When orthorhombic Cu$_2$MgIn$_2$S$_5$(111) surface (C222, orthorhombic) is calculated with r2SCAN (remark: may be polar), the γ$_{surf}$ is 0.62 J m-2.

When NASICON-type Na$_4$Hf$_2$Si$_3$O$_{12}$ is calculated with r2SCAN, the density ρ is 4.51 g cm⁻³, the energy above the lowest-energy combination of other phases is 0 meV per atom and the atomization energy per atom is 6.11 eV/atom.

When orthorhombic Mg(OH)F (Pnma, orthorhombic) is calculated with r2SCAN+rVV10, the density ρ is 2.83 g cm⁻³, the energy above the lowest-energy combination of other phases is -5 meV per atom and the atomization energy per atom is 4.63 eV/atom. Experiment gives Mg(OH)F (phase not stated) a density of 2.743 g/cm³ (X-ray density, X-ray cell volume).

When rhombohedral Fe$_5$Co$_2$ (R$\bar{3}$m, rhombohedral) is calculated with r2SCAN, the elongation of the equilibrium crystal shape is 1.018, the Wulff shape flatness is 1, the average surface energy of the equilibrium crystal shape is 2.76 J m-2, the formation energy at a particle size of 5 nm is 0.100 eV/atom and the sphericity Ψ of the equilibrium particle shape is 0.97.

When Sr7Au3 (P63mc) is calculated with r2SCAN, the ΔH$_f$ is -0.54 eV/atom.

When Sr2Al6O11 (Pnnm) is calculated with r2SCAN, the ΔH$_f$ is -3.33 eV/atom.

We ran r2SCAN on tetragonal Ba$_2$Ta$_5$O$_9$(201) surface (P4/mmm, tetragonal) and found that its γ$_{surf}$ is 1.54 J m-2.

When monoclinic LiSbSe$_2$ (C2/c, monoclinic) is calculated with r2SCAN+rVV10, the ΔH$_f$ is -0.72 eV/atom.

When rhombohedral Mg$_3$MoO$_6$ (R3, rhombohedral) is calculated with r2SCAN, the self-trapped hole (STH) level above E$_v$ is 2.09 eV and the STH binding energy is 0.899 eV.

We ran r2SCAN on monoclinic HfZr$_5$N$_5$ (C2/m, monoclinic) and found that its bulk modulus K is 233 GPa.

We ran r2SCAN on Re in dilute solid solution in rhombohedral CoNiSi$_4$ (R$\bar{3}$m, rhombohedral) and found that its solution enthalpy ΔH$_{sol}$ of rhenium is 0.88 eV, its Re solution enthalpy at saturation is 1.73 eV and its Re solute misfit volume ΔV is 11.5 Å^3.

We ran the study of a defect (r2SCAN, against HSE06's band edges) on an interstitial N atom in hexagonal SiP$_2$O$_7$ (P6$_3$/m, hexagonal) and found that its defect formation energy at mid-gap under the most favorable growth conditions is 5.00 eV and its interstitial formation energy at mid-gap (elemental reference) is 3.97 eV.

When Ba7La16Cu4Pt4VO40 (P1) is calculated with HSE06, the ΔH$_f$ is -2.69 eV/atom.

We ran band alignment in G0W0 (on r2SCAN's bands) on the (10-10) surface of wurtzite AlN (P63mc) and found that its ionization energy (G0W0) is 7.52 eV and its G0W0 electron affinity of the most stable surface is 1.11 eV. In the lab, AlN (P63mc) shows an ionisation energy of 9.5 eV (air-exposed epitaxial film, unchanged after sputter and anneal, synchrotron ARUPS) and an electron affinity of 1.9 eV.

When monoclinic Sc$_2$Ti$_2$O$_7$(20$\bar{1}$) surface (C2/m, monoclinic) is calculated with r2SCAN, the γ$_{surf}$ is 1.10 J m-2.

We ran r2SCAN on tetragonal Fe$_5$AlSi$_4$ (P4/mmm, tetragonal) and found that its modulus of rigidity (G) is 157 GPa and its elastic modulus is 391 GPa.

When LuYO2(O2) (Cm) is calculated with r2SCAN+rVV10, the ΔH$_f$ is -3.27 eV/atom.

We ran HSE06 on orthorhombic TiSn$_2$S$_4$ (Pbam, orthorhombic) and found that its calculated band gap is 0.72 eV.

When cubic Tb$_{16}$PdP$_{15}$ (Im$\bar{3}$m, cubic) is calculated with r2SCAN (remark: metallic, and in good metals electrons carry most of the heat), the Debye-averaged speed of sound is 3.29 km s⁻¹, the maximum sound velocity over all directions is 5.53 km s⁻¹, the minimum sound velocity over all directions is 2.64 km s⁻¹, the acoustic impedance Z (polycrystal) is 35.0 MRayl and the κ$_{min}$ (Cahill, 300 K) is 0.70 W m⁻¹ K⁻¹.

When tetragonal CuBe$_2$GaTe$_4$ (I$\bar{4}$2m, tetragonal) is calculated with derived from HSE06, and from the study of doping limits (r2SCAN+rVV10, against HSE06's band edges), the separation of the n-type and p-type Fermi-level pinning energies is 0.89 eV.

When orthorhombic Ti$_5$NbIr$_6$(123) surface (Immm, orthorhombic) is calculated with r2SCAN, the γ$_{surf}$ is 2.23 J m-2.

We ran r2SCAN on rhombohedral Sc$_2$HfN$_2$(01$\bar{1}$5) surface (R$\bar{3}$m, rhombohedral) and found that its work function is 2.97 eV.

We ran py-sc-fermi, on r2SCAN's energies with HSE06's band edges on Li2ZnGeO4 (Pc) and found that its log10 of the dissolved donor concentration in cm⁻³ is 13.6.

We ran r2SCAN on orthorhombic SrYAgSe$_3$(130) surface (Cmcm, orthorhombic) and found that its γ$_{surf}$ is 0.48 J m-2.

When a neutral Pd vacancy in hexagonal LaPd$_2$Al$_3$ (P6/mmm, hexagonal) is calculated with r2SCAN with the RPA's correction, the V_Pd formation energy (RPA-corrected) is 2.23 eV.

When triclinic Lu$_{12}$CoTa$_3$O$_{28}$ (P1, triclinic) is calculated with r2SCAN, the density ρ is 9.54 g cm⁻³, the energy above the lowest-energy combination of other phases is 30 meV per atom and the atomization energy per atom is 7.11 eV/atom.

We ran HSE06 on tetragonal ordered Cu$_2$Cd$_{0.5}$Zn$_{0.5}$SnS$_4$ (P$\bar{4}$2m, tetragonal) and found that its calculated band gap is 1.17 eV.

When the (001) surface of ScZr4N5 (I4/m) is calculated with r2SCAN (remark: on (001), O next to Zr, H to N), the adsorption energy ΔE$_{ads}$ of H$_2$O dissociated into neighboring fragments, calculated with r2SCAN is -0.93 eV.

When orthorhombic Zr$_4$BN$_3$ (Cmmm, orthorhombic) is calculated with r2SCAN, the density ρ is 6.84 g cm⁻³, the energy above the lowest-energy combination of other phases is 44 meV per atom, the atomization energy per atom is 7.06 eV/atom and the DOS(E$_F$) is 0.25 per eV per atom.

We ran r2SCAN on Hf4GeC2 (Cmcm) and found that its density ρ is 12.31 g cm⁻³, its energy above the lowest-energy combination of other phases is 43 meV per atom, its atomization energy per atom is 7.26 eV/atom and its DOS(E$_F$) is 0.33 per eV per atom.

We ran r2SCAN+rVV10 on the (11-20) surface of Hg2In2S (R-3m) and found that its γ$_{surf}$ is 0.53 J m-2.

We ran r2SCAN on orthorhombic LiTiNbO$_5$ (Pnma, orthorhombic) and found that its average surface energy of the equilibrium crystal shape is 0.77 J m-2, its relative area of the most exposed facet family in the Wulff construction is 43 %, its Wulff shape flatness is 1.13, its elongation of the equilibrium crystal shape is 1.02, its sphericity Ψ of the equilibrium particle shape is 0.89 and its formation energy at a particle size of 5 nm is -2.894 eV/atom.